First-principles data

| Crystal | Space group | Method | Result |
|---|---|---|---|
| FeMn23O32 | P-1 | r2SCAN+U | average Bader volume of Mn 9.4 Å^3; average Bader volume of Fe 7.7 Å^3; average Bader volume of O 12.8 Å^3 |
| Y10Si3Se7 | C2/m | DFT-r2SCAN | average Bader volume of Y 16.1 Å^3; average Bader volume of Si 34.5 Å^3; average Bader volume of Se 32.0 Å^3 |
| AlRh2La2 | C2/c | DFT-r2SCAN | average Bader volume of La 22.6 Å^3; average Bader volume of Rh 25.9 Å^3; average Bader volume of Al 14.2 Å^3 |
| TiInCoSe3 | P2_1/m | DFT-r2SCAN | average Bader volume of Co 13.1 Å^3; average Bader volume of In 29.1 Å^3; average Bader volume of Ti 9.9 Å^3; average Bader volume of Se 28.5 Å^3 |
| Mo3K2As3 | P-6m2 | r2SCAN+rVV10 | average Bader volume of K 23.0 Å^3; average Bader volume of Mo 15.3 Å^3; average Bader volume of As 34.3 Å^3 |
| Sc3Zr | P63/mmc | DFT-r2SCAN | average Bader volume of Sc 17.5 Å^3; average Bader volume of Zr 44.7 Å^3 |
| Mg2Ga | Pnma | DFT-r2SCAN | average Bader volume of Mg 7.8 Å^3; average Bader volume of Ga 43.8 Å^3 |
| Al7CuBa2 | P-4m2 | DFT-r2SCAN | average Bader volume of Ba 26.5 Å^3; average Bader volume of Cu 22.3 Å^3; average Bader volume of Al 22.1 Å^3 |
| CoFe5 | Cmmm | DFT-r2SCAN | average Bader volume of Fe 11.5 Å^3; average Bader volume of Co 12.0 Å^3 |
| SnCo2As | P2_1/c | DFT-r2SCAN | average Bader volume of Co 12.0 Å^3; average Bader volume of Sn 18.4 Å^3; average Bader volume of As 16.1 Å^3 |
| SnMnAgS4 | Imma | DFT-r2SCAN | average Bader volume of Ag 21.6 Å^3; average Bader volume of Mn 10.6 Å^3; average Bader volume of Sn 14.8 Å^3; average Bader volume of S 25.0 Å^3 |
| Y3VCo8 | R3m | DFT-r2SCAN | average Bader volume of Y 14.7 Å^3; average Bader volume of V 12.0 Å^3; average Bader volume of Co 15.4 Å^3 |